Computed values

We ran HSE06 hybrid DFT on oxygen-site carbon adjacent to hafnium-site scandium (C_{O}–Sc_{Hf}) in ordered Hf₀.₅Zr₀.₅O₂ [Pc] (ordered alloy, ground-state structure in each charge state) (remark: the spin is unsure; not checked against measurements) and found that its change in formation energy at a hydrostatic volume change of -1.5% (charge +1, Fermi level at the valence band top) is 64 meV, its change in formation energy at a hydrostatic volume change of +1.5% (charge +1, Fermi level at the valence band top) is -71 meV, its change in formation energy at -2% biaxial strain in the (001) plane (charge +1, Fermi level at the valence band top) is 66 meV, its change in formation energy at +2% biaxial strain in the (001) plane (charge +1, Fermi level at the valence band top) is -137 meV, its change in formation energy at -1% strain under uniaxial stress along [100] (charge +1, Fermi level at the valence band top) is -25 meV and its change in formation energy at +1% strain under uniaxial stress along [100] (charge +1, Fermi level at the valence band top) is 22 meV.
We ran r2SCAN+rVV10 on a Ge•(Si₂Ge) dangling bond near the relaxed Si₀.₂₅Ge₀.₇₅(001)/SiO₂ boundary (0.9 Å into the Si0.25Ge0.75 from interface 1, total charge 0, reaction: Ge• + HF → Ge-F + H) (remark: one path at one site in one model; the released atom ends up bonded, not free; an end point may not be fully relaxed; the products have a lower arrangement; not checked against measurements) and found that its energy of the final state relative to the neutral dangling bond alone and HF in the gas is -0.13 eV.
When Se on As's site in luzonite Ga3AlAs4 [P-43m] (an ordered alloy) is calculated with DD-RSH-CAM + a hydrogenic model with r2SCAN's band mass (remark: this method missed its lab check), the transition level above valence band (+1/0) is 1.89 eV and the transition level below conduction band (+1/0) is 0.00 eV.
We ran r2SCAN+rVV10 on Al in place of Hf paired with a vacancy of O at the head-to-tail 90° domain wall on (011) in polar orthorhombic (Pca21) HfO2 (a twin that exchanges b and c, by the operation (a,c,b), charge +1, defect at (0.5, 0, 0.5) and (0.25, -0.25, 0.75) of the non-polar parent's cell, 3-fold O site, one defect per 74 Å² of wall) (remark: not checked against measurements; the periodic cell distorts the wall's potential step; uncorrected for its images' field, which can attract the wall) and found that its size of its energy difference between the two domains is 0.958 eV.
We ran r2SCAN molecular dynamics on the recoil ejection of HfF5 from the surface of rearranged form of fluorinated monoclinic HfO2(-111), with F, then modified (O replaced by 2 F: 1.5 per nm²) (13.84 eV recoil along the outward surface normal applied to HfF₅ as a unit, bridging ligands included, 2 Hf-O, 1 Hf-F and 5 F-Hf surface bonds, Hf 3.77 Å beneath the topmost atom, 1.31 nm² supercell, T = 0 K, single MD trajectory, fragment taken as the kicked atoms with any ligands carried along, less any that detached) (remark: may be off, as the trajectory didn't conserve energy well) and found that its rise of the departing fragment (at 166.11 fs) is 3.57 Å, its rise of the departing fragment (at 195.79 fs) is 4.02 Å, its rise of the departing fragment (at 231.21 fs) is 4.50 Å, its rise of the departing fragment (at 278.42 fs) is 5.02 Å and its rise of the departing fragment (at 327.51 fs) is 5.50 Å.
We ran r2SCAN meta-GGA on a Zn atom (with a share of the trapped electrons; neighbours O at 1.95, 2.01 and 2.07 Å; nearest metal Zn at 2.53 Å; 1.65 Å from the defect) at an O vacancy (charge 0; the missing O was bonded to 1 In and 3 Zn; nearest metals Zn at 1.5 Å, Zn at 1.7 Å, Zn at 1.8 Å, In at 2.8 Å and In at 2.9 Å) in a-In-Zn-O (cation ratio In:Zn = 1:2) (remark: not checked against measurements; a learned potential made the glass; with the core hole its sign may differ) and found that its initial-state Zn 1s binding-energy shift (relative to its element's mean in the defect-free film) is 0.72 eV and its initial-state Zn 1s binding-energy shift (relative to the same atom without the defect) is 0.90 eV.
When silicon-site nickel (Ni_{Si}) in 3C-SiC (3C polytype, charge +1, spin 1/2, about C3v symmetry, nucleus: C with 3 Si at 1.89 to 1.91 Å and 1 Ni at 1.93 Å, 1.93 Å from the atom with the most spin, mean of 3 alike) is calculated with r2SCAN on HSE06 geometries (remark: in a test radical the isotropic part was over 25% off the all-electron value), the isotropic ¹³C hyperfine coupling a is 6.38 MHz and the axial ¹³C hyperfine coupling b (A∥ = a + 2b) is -3.80 MHz.
When aluminum-site hafnium adjacent to aluminum-site zinc (Hf_{Al}–Zn_{Al}) in AlN (charge -1, spin 1/2, about Cs symmetry, nucleus: Al with 4 N at 1.87 to 1.90 Å, 5.28 Å from the atom with the most spin) is calculated with PBEsol on HSE06 geometries, the quadrupole coupling eQVzz/h of ²⁷Al is 1.86 MHz and the net spin on the atom (in its Voronoi cell) is 0.009 electrons.
We ran B2GP-PLYP-D3(BJ)//ωB97X-D3(BJ) on the gas-phase dissociative ionization e⁻ + NEtMe2 → NMe2⁺ (rearranged) + C2H5 + 2 e⁻ (parent molecule: ethyldimethylamine) (remark: this method's mean absolute error is over its lab check's limit) and found that its thermochemical threshold energy at 0 K is 8.91 eV.
When Ir(hfac)(CO)2 adsorbed on Ir(111) precovered with 11.2 Al per nm² (1.61 nm² cell, hfac: hexafluoroacetylacetonate) is calculated with rev-vdW-DF2 (remark: this method missed its lab check on clean surfaces; the surface itself rearranges; it may split as it lands; the search may have missed a lower arrangement of the layer), the adsorption energy (negative if bound) is -5.73 eV.
When a surface N atom (bonded to H and Si, and to In of the adsorbate; level with the adsorbate-free surface's top heavy atom) beside the adsorbed product of the step N-H* + InMe3 → N-InMe2* + CH4 on Si(100)-(2×1), with one NH2 and one H on each dimer, and every NH2 on the same side of the row (coverage 0.85 per nm²) is calculated with r2SCAN ΔSCF on r2SCAN+rVV10 geometries (remark: its lab check passed, but had no case like this; the product may have lower forms), the core-level N 1s binding energy (from the vacuum level of the adsorbate-free surface, calibrated to one measured line) is 400.74 eV.
We ran r2SCAN meta-GGA on Cu on In's site with added H near the interface of amorphous HfO2 on amorphous In2O3 (3.2 Å into the amorphous In2O3 from interface 1) (remark: one site in one model; includes a wider rearrangement of the stack; not checked against measurements) and found that its binding energy (positive if bound) relative to interstitial H 4.9 Å into the amorphous In2O3 (Fermi level at the VBM of amorphous In2O3) is -0.12 eV.
When H interstitial near the amorphous La₂O₃/amorphous SiO₂ interface (amorphous SiO₂ layer, 3.5 Å away from interface 2, bonded to 1 oxygen when the charge is +1 and to 1 silicon when it is -1) is calculated with HISS (remark: one site in one model; shallow levels aren't counted; includes a wider rearrangement of the stack; its depth differs with its charge), the stable charge with the Fermi level at the VBM of amorphous La2O3 is 1 e and the stable charge with the Fermi level at the CBM of amorphous La2O3 is -1 e.
When V_O in low-density a-InGaZnO₄ (5.24 g/cm³) (model 2 (168 atoms/cell)) is calculated with HSE06 hybrid DFT (remark: a learned potential made the glass; not checked against measurements; the RPA puts such levels lower in energy), the transition level below conduction band (+2/0, between each charge's most stable site) is 0.08 eV.
We ran PBEsol ΔSCF on HSE06 geometries on a Si atom (bonded to 1 H at 1.47 Å and 3 O at 1.63 to 1.65 Å; 1.6 Å from the defect's centre; 2.6 Å into the amorphous SiO2 from the interface) at an O dangling bond (backed by one Si) (charge 0; spin moment 1 μB; 4.2 Å into the amorphous SiO2 from the interface) in a stack of SiO₂ film on the Si(111) substrate (remark: atoms' shifts narrowly missed their lab check; one small model of the interface; atoms move off their sites; the defect has rebonded away from its first site; the frozen core made Si's shifts 12% too large in test molecules; includes this model's interface dipole) and found that its initial-state part of the Si 2p shift (relative to the mean line inside the Si without the defect) is 1.17 eV and its final-state (screening) part of the Si 2p shift (relative to the mean line inside the Si without the defect) is 2.01 eV.
We ran LAK on r2SCAN geometries on AlP (F-43m) with Sn replacing 3.12% of the Al atoms (7.6×10²⁰ cm⁻³) (periodically repeated neutral dopants, lattice constants fixed at the undoped r2SCAN values, no SOC) (remark: not checked against measurements) and found that its Fermi level above the conduction band edge (undoped host with as many electrons in rigid bands) is 0.324 eV and its density of states at the Fermi level (undoped host with as many electrons in rigid bands) is 4.1e+21 per eV per cm³.
We ran HSE06-D3(BJ)//r2SCAN+rVV10 on the reaction O-SiH3* + MeOH → O-SiH2(OMe)* + H2 (co-reactant's ligand exchange; following O-H* + SiH3(NiPr2) → O-SiH3* + HNiPr2; the grafted Si is bonded to one O of the surface) on (101) surface of α-cristobalite SiO₂ with 4.9 Q³ silanols per nm² (lateral cell size 1.63 nm²) and found that its computed gap of the thin slab with its surface states (before the step) is 7.51 eV, its highest occupied level of the slab (before the step, relative to vacuum) is -8.85 eV, its lowest unoccupied level of the slab (before the step, relative to vacuum) is -1.34 eV, its computed gap of the thin slab with its surface states (at the transition state) is 6.00 eV, its computed gap of the thin slab with its surface states (after the step, with any gaseous product gone) is 7.23 eV and its highest occupied level of the slab (after the step, with any gaseous product gone, relative to vacuum) is -8.30 eV.
When the reaction Rh(MeCp)(chd)* → Rh(MeCp)* + chd* on Rh(111) precovered with 7.6 O per nm² (1.57 nm² cell, chd: 1,3-cyclohexadiene) is calculated with harmonic transition-state theory on optB88-vdW//rev-vdW-DF2 (remark: the same calculation in rev-vdW-DF2 missed its lab check on clean surfaces' barriers; the layer has a lower arrangement that the search missed; the search may have missed a lower arrangement of the layer; any barrier to entering the layer is left out; DFT didn't follow the whole path; may be too fast, as any rise to the separated fragments isn't counted), the log10 of the reaction probability per collision from the gas (300 °C, if the layer doesn't block it) is -0.1.
We ran r2SCAN with a full core hole on an O atom (neighbours Ga at 1.82 Å (which has 4 O), Zn at 1.90 Å (4 O), In at 2.10 Å (6 O)) in amorphous multicomponent oxide with In, Ga and Zn cations in a mole ratio of 1:1:2 (defect-free, melt-quenched sample 7, broadened by 1 eV, energy scale aligned to the experimental peak of ZnO) (remark: not checked against measurements; a learned potential made the glass) and found that its peak cross-section of the O K-edge absorption (1st of 3 peaks) is 1.08 Mb, its peak cross-section of the O K-edge absorption (2nd of 3 peaks) is 0.81 Mb and its peak cross-section of the O K-edge absorption (3rd of 3 peaks) is 0.65 Mb.
We ran HSE06-D3(BJ) on the band of the bend of NH bonded to Ru and Si (the lower in wavenumber of 2 such; one mode per cell) at the reacting site after the step N-H* + RuCp2 → N-Ru(C5H5)* + CpH on β-Si₃N₄(0001) functionalized with NH₂ at 6.0/nm² and NH at 6.0/nm² (A_cell = 1.5 nm²) (remark: such values missed their lab check in r2SCAN+rVV10; the product may have lower forms; less sure, as it couples to atoms that were held) and found that its harmonic wavenumber is 735 cm-1.
We ran rev-vdW-DF2 with HSE06 band edges on antimony-site cadmium (Cd_{Sb}) in stibnite Sb₂S₃ (at the 4c position, 6 × S at ⟨d⟩ = 2.84 Å, Δμ = 0 for every species exchanged, relative to its elemental phase) (remark: not checked against measurements) and found that its formation energy with Fermi level in mid gap is -0.20 eV and its most stable charge with Fermi level in mid gap is -1 e.
When the reaction Ga(C2H5)3(g) → Ga(C2H5)2* + C2H5* (dissociative adsorption; Ga(C2H5)2 goes to the N atom and C2H5 to the In atom) at two top atoms that face each other across a trough (bare In and bare N) on clean InN(10-10) (1.61 nm² cell) is calculated with r2SCAN+rVV10 (remark: not checked against measurements), the adsorption energy before reaction (negative if bound) is -2.23 eV and the reaction energy (from the separated reactants to the product) is -2.44 eV.
We ran RPBE on rescaled rev-vdW-DF2 geometries on Br substituted for one Mo atom 4.6 Å beneath the Mo/Si-terminated tetragonal MoSi₂(110) surface (Br shifts off the site during geometry optimization) (remark: the same calculation in rev-vdW-DF2 missed its lab check on pure metals) and found that its substitution energy (Br taken from gaseous HBr minus ½ H2, Mo returned to solid Mo) is 7.83 eV.
We ran rev-vdW-DF2 on the reaction SiH3N(CH3)2* → N(CH3)2* + SiH3* on Si-terminated CoSi2(111) precovered with 2.7 Me-amd per nm² (1.49 nm² cell, Me-amd: N,N'-dimethylacetamidinate) (remark: this method missed its lab check on clean surfaces' barriers; the layer has a lower arrangement that the search missed; the layer rearranges into a higher form than its reference, and a lower one may exist; only an estimate, as no saddle converged) and found that its energy of the transition state relative to the gas-phase reactant is 0.72 eV.
When a metal with a share of the trapped electrons at interstitial H (charge -1; with two electrons trapped on metals) in amorphous multicomponent oxide with In, Ga and Zn cations in a mole ratio of 2:3:1 is calculated with HSE06 ΔSCF on r2SCAN geometries (remark: not checked against measurements; a learned potential made the glass; some sites may ionize in a larger cell; some sites aren't minima in HSE06; most sites include a lasting rearrangement of the glass; most sites are probably less stable than at charge +1), the scatter (1σ) of the core-level Ga 2p binding-energy shift (over 20 sites where that is Ga) is 0.27 eV.
We ran PBEsol on rescaled r2SCAN geometries on F migration by the interstitial mechanism in V2N [P-31m] (remark: not checked against measurements; reaching this path from the most stable site may cost more) and found that its migration barrier for diffusion within the (001) plane (without zero-point energy) is 0.42 eV and its migration barrier for diffusion within the (001) plane (with zero-point energy from r2SCAN) is 0.42 eV.
When an O vacancy (charge 0; 1.6 Å into the amorphous HfO2 from the SiO2/HfO2 interface nearest the channel's upper face; nearest its centre are O at 1.4 Å, O at 1.6 Å and Hf at 2.0 Å) in a stack of Si(001)/SiO₂/HfO₂ stack is calculated with PBEsol on HSE06 geometries (remark: atoms' shifts narrowly missed their lab check; one small model of the interface; atoms move off their sites; the defect has rebonded away from its first site), the initial-state O 1s binding-energy shift caused by the defect (one atom 2.7 Å from the defect's centre) is 0.18 eV, the initial-state O 1s binding-energy shift caused by the defect (one atom 2.9 Å from the defect's centre) is 0.06 eV, the initial-state O 1s binding-energy shift caused by the defect (one atom 3.0 Å from the defect's centre) is -0.13 eV, the initial-state Si 2p binding-energy shift caused by the defect (one atom 3.0 Å from the defect's centre) is 0.09 eV, the initial-state O 1s binding-energy shift caused by the defect (one atom 3.1 Å from the defect's centre, the lower in value of 2 sorts there) is -0.08 eV and the initial-state O 1s binding-energy shift caused by the defect (one atom 3.1 Å from the defect's centre, the higher in value of 2 sorts there) is 0.22 eV.
When the reaction O-AlMeCl* + H2O → O-AlCl(OH)* + CH4 (co-reactant's ligand exchange; following O-H* + AlMe2Cl → O-AlMeCl* + CH4; the grafted Al is bonded to two O and one OH of the surface) on hydroxylated monoclinic ZrO2(001), with 7.5 bridging OH per nm² (1.07 nm² cell) is calculated with r2SCAN+rVV10 (remark: not checked against measurements), the adsorption energy before reaction (negative if bound) is -1.06 eV, the reaction energy (from the separated reactants to the separated products) is -1.62 eV, the reaction energy (from the separated reactants to the separated products, at the best site found) is -1.99 eV, the reaction energy (from the separated reactants to the adsorbed products, before desorption) is -1.89 eV and the desorption energy of the gaseous product is 0.27 eV.
We ran harmonic transition-state theory on rev-vdW-DF2 on RuCl₄* → RuCl₃* + Cl* on Ru(0001) precovered with 23.6 B/nm² (lateral cell area: 1.02 nm²) (remark: this method missed its lab check on clean surfaces' barriers; the layer has a lower arrangement that the search missed; the barrier may be far too high, as the path may not begin at the reactant's lowest pose; the layer rearranges into a higher form than its reference, and a lower one may exist; the search may have missed a lower arrangement of the layer; may be too fast, as any rise to the separated fragments isn't counted) and found that its log10 of the reaction probability per collision from the gas (300 °C) is 0.0.
We ran r2SCAN on HSE06 geometries on gallium-site indium adjacent to a gallium vacancy (In_{Ga}–V_{Ga}) in GaN (spin-3/2 center with charge 0, near-Cs symmetry) and found that its net spin on all the Ga atoms is -0.05 electrons, its net spin on all the In atoms is 0.00 electrons and its net spin on all the N atoms is 3.05 electrons.
We ran r2SCAN meta-GGA on Be on La's site in rhombohedral LaAlO3 [R-3c] and found that its unpaired electrons (charge +1) is 0.0, its unpaired electrons (charge 0) is 1 and its unpaired electrons (charge -1) is 0.0.
When the ligand transfer F* + GeCl4 → Cl* + GeFCl3, which hands Cl to a top Al atom (originally bonded to 2 O and 2 F) on amorphous-phase Al₂O₃, θ(F) = 7.2 nm⁻² (A = 1.11 nm² per surface cell) is calculated with transition-state theory on r2SCAN+rVV10 (remark: this method missed its lab check on barriers; a lower path may exist; one patch of a glass that a learned potential made; the surface is metastable, as it has a lower form), the log10 of the rate of crossing the barrier in s⁻¹ (from the gas at 1 Torr, per free site, 150 °C) is -2.9, the log10 of the rate of crossing the barrier in s⁻¹ (from the gas at 1 Torr, per free site, 250 °C) is -2.2, the log10 of the rate of crossing the barrier in s⁻¹ (from the gas at 1 Torr, per free site, 350 °C) is -1.7, the log10 of the rate constant of crossing the barrier in s⁻¹ (from the adsorbed state, 150 °C) is 1.9, the log10 of the rate constant of crossing the barrier in s⁻¹ (from the adsorbed state, 250 °C) is 3.7 and the log10 of the rate constant of crossing the barrier in s⁻¹ (from the adsorbed state, 350 °C) is 5.0.